Simulation summary

formula & system & theory & remark & encounter complex energy relative to the infinitely separated molecule and glass [eV] \\
\hline
glassy CaMgSi2O6 & reaction Ca-O + H2 → Ca-H + H-O of one molecule with one Ca-O bond, one 2.47-Å bond chosen as typical, the Ca under attack bonded to 5 O, the departing O to 1 Si, 2 Mg and 1 Ca at 92°, 97° and 117° to that bond & rev-vdW-DF2 on r²SCAN+rVV10 geometries & not checked against measurements; a learned potential made the glass; the search is unsure in glasses with a metal; includes a lasting rearrangement of the glass & 0.08 \\
glassy Hf2Si2O5N2 & reaction Hf-N + H2 → Hf-H + H-N of one molecule with one Hf-N bond, for a representative 2.22 Å bond between the Hf under attack (bound to 3 O, 4 N) and the leaving-group N (bound to 4 Hf, at 94°, 112° and 113° to the bond) & rev-vdW-DF2 on r²SCAN+rVV10 geometries & not checked against measurements; a learned potential made the glass; the search is unsure in glasses with a metal; includes a lasting rearrangement of the glass & -0.25 \\
glassy GeSe & reaction Ge-Ge + NH3 → Ge-NH2 + H-Ge of one molecule with one Ge-Ge bond, at one typical 2.6 Å bond, attacked Ge bonded to 3 Se and 1 Ge, leaving Ge bonded to 2 Se and 1 Ge at 94° and 103° to the bond & PBE0-D3(BJ) on r²SCAN+rVV10 geometries & not checked against measurements; a learned potential made the glass; other bonds change too & 0.38 \\
hydrogen-free silicon oxycarbide glass with 9 atomic percent carbon (simulated as Si42C10O64) & reaction Si-C + HBr → Si-Br + H-C of one molecule with one Si-C bond, for a single site chosen for its low-energy transition state, bond length 1.88 Å, the Si under attack bound to 2 O and 2 C and the departing C to 4 Si, Si–C–Si angles to the bond 87°, 109° and 139° & r²SCAN on r²SCAN+rVV10 geometries & not checked against measurements; the glass is a bond-switching model & -0.17 \\
glassy ZnSnO3 & reaction Zn-O + NH3 → Zn-NH2 + H-O of one molecule with one Zn-O bond, at one 1.96 Å bond picked for a low product, with the attacked Zn bonded to 4 O, and the leaving O to 3 Zn and 1 Sn at angles of 98°, 109° and 148° to the bond & r²SCAN+rVV10 & not checked against measurements; a learned potential made the glass; other bonds change too; the search is unsure in glasses with a metal; includes a lasting rearrangement of the glass & 0.51 \\
amorphous LaAlO3 & reaction Al-O + CH3OH → Al-OCH3 + H-O of one molecule with one Al-O bond, at one 1.72 Å bond picked for a low transition state, with the attacked Al bonded to 4 O, and the leaving O to 1 Al and 2 La at angles of 103° and 143° to the bond & r²SCAN on r²SCAN+rVV10 geometries & not checked against measurements; a learned potential made the glass; other bonds change too; the search is unsure in glasses with a metal & 0.62 \\
glassy As2Se3 & reaction As-Se + H2 → As-H + H-Se of one molecule with one As-Se bond, one bond chosen as representative, 2.45 Å long, coordination 3 Se at the attacked As and 2 As at the leaving Se, angle at that Se 85° & rev-vdW-DF2 on r²SCAN+rVV10 geometries & not checked against measurements; a learned potential made the glass & 0.53 \\
glassy La2O3 & reaction La-O + NH3 → La-NH2 + H-O of one molecule with one La-O bond, reaction at one typical 2.34 Å bond, where the attacked La has 7 O ligands and the departing O binds 4 La at 96°, 102° and 102° to that bond & r²SCAN on r²SCAN+rVV10 geometries & not checked against measurements; a learned potential made the glass; other bonds change too; the search is unsure in glasses with a metal & 0.10 \\
amorphous InGaZnO4 & reaction Zn-O + CH3OH → Zn-OCH3 + H-O of one molecule with one Zn-O bond, at one 1.99 Å bond picked as typical, with the attacked Zn bonded to 5 O, and the leaving O to 3 Zn and 1 Ga at angles of 101°, 105° and 132° to the bond & r²SCAN+rVV10 & not checked against measurements; a learned potential made the glass; other bonds change too; the search is unsure in glasses with a metal & 3.30 \\
low-k organosilicate glass (SiCOH) with a 1:1 CH3:Si ratio (Si22C22O33H66 supercell) & reaction Si-O + CH3OH → Si-OCH3 + H-O of one molecule with one Si-O bond, scission of one 1.64 Å bond chosen for its low-lying transition state, with 3 O and 1 C around the attacked silicon and 2 Si subtending 127° at the leaving oxygen & r²SCAN+rVV10 & not checked against measurements; the glass is a bond-switching model & -0.58 \\
hydrogenated amorphous silicon, with 10% H (modelled as H12Si108) & reaction Si-H + HBr → Si-Br + H2 of one molecule with one Si-H bond, at one 1.5 Å bond picked for a low product, with the attacked Si bonded to 1 H and 3 Si, and the leaving H to 1 Si & r²SCAN+rVV10 & not checked against measurements; a learned potential made the glass; some cells of the glass have a lower form & 0.28 \\
glassy ZrSiO4 & reaction Si-O + H2 → Si-H + H-O of one molecule with one Si-O bond, for one 1.61 Å Si–O bond chosen for a low-energy transition state, attacked Si bonded to 4 O, leaving O bonded to 1 Si and 1 Zr with a bond angle of 126° & rev-vdW-DF2 on r²SCAN+rVV10 geometries & not checked against measurements; a learned potential made the glass; the search is unsure in glasses with a metal & 0.01 \\
hydrogenated amorphous SiCN with 21 atomic percent hydrogen (simulated as Si46N32C26H28) & reaction Si-C + H2 → Si-H + H-C of one molecule with one Si-C bond, for one 2.09 Å Si–C bond selected for low transition-state energy, attacked Si coordinated by 2 N and 2 C, leaving C by 1 H and 3 Si, at 101°, 111° and 129° to the breaking bond & r²SCAN+rVV10 & not checked against measurements; the glass is a bond-switching model; this glass's gap and easiest reactions may be those of defects & 0.78 \\
amorphous Nb2O5 & reaction Nb-O + CH3OH → Nb-OCH3 + H-O of one molecule with one Nb-O bond, at one 3.39 Å bond picked for a low transition state, with the attacked Nb bonded to 5 O, and the leaving O to 2 Nb at angles of 113° and 134° to the bond & PBE0-D3(BJ) on r²SCAN+rVV10 geometries & not checked against measurements; a learned potential made the glass; other bonds change too; the search is unsure in glasses with a metal; counted from a lower form of the glass & -0.61 \\
FSG (SiOF) with 7 at.% F (modeled as Si36F8O68) & reaction Si-O + H2S → Si-SH + H-O of one molecule with one Si-O bond, one bond chosen as representative, 1.62 Å long, coordination 4 O at the attacked Si and 2 Si at the leaving O, angle at that O 142° & PBE0-D3(BJ) on r²SCAN+rVV10 geometries & not checked against measurements; the glass is a bond-switching model & -0.47 \\
amorphous GeSe2 & reaction Ge-Se + NH3 → Ge-NH2 + H-Se of one molecule with one Ge-Se bond, at one 2.38 Å bond picked as typical, with the attacked Ge bonded to 4 Se, and the leaving Se to 2 Ge at an angle of 80° to the bond & r²SCAN on r²SCAN+rVV10 geometries & not checked against measurements; a learned potential made the glass & -0.31 \\